Compound	Space group	Method	Result
In₃Sn₄Bi	Pmn2₁	r2SCAN	average QTAIM charge of In 0.15 e; average QTAIM charge of Sn -0.05 e; average QTAIM charge of Bi -0.27 e
Na₂TlAsBr₆	R3	r2SCAN+rVV10	average QTAIM charge of Na 0.87 e; average QTAIM charge of Tl 0.69 e; average QTAIM charge of As 1.08 e; average QTAIM charge of Br -0.59 e
C12H40As2Mn3N8S8	P-1	r2SCAN+rVV10	average QTAIM charge of N -1.18 e; average QTAIM charge of H 0.17 e; average QTAIM charge of Mn 1.37 e; average QTAIM charge of C 0.22 e; average QTAIM charge of As 1.20 e; average QTAIM charge of S -0.83 e
YZrMo₄	F4̄3m	r2SCAN	average QTAIM charge of Y 1.51 e; average QTAIM charge of Zr 1.33 e; average QTAIM charge of Mo -0.71 e
Sm₃Rh₂	R3̄	r2SCAN	average QTAIM charge of Sm 1.21 e; average QTAIM charge of Rh -1.81 e
Ce₂InBr₈	C2/m	r2SCAN+U	average QTAIM charge of Ce 2.00 e; average QTAIM charge of In 1.20 e; average QTAIM charge of Br -0.65 e
Ti₅CrSb₂	I4/mcm	r2SCAN	average QTAIM charge of Ti 0.98 e; average QTAIM charge of Cr -1.46 e; average QTAIM charge of Sb -1.71 e
RbCdGeP2	P-1	r2SCAN+rVV10	average QTAIM charge of Rb 0.79 e; average QTAIM charge of Cd 0.52 e; average QTAIM charge of Ge 0.50 e; average QTAIM charge of P -0.90 e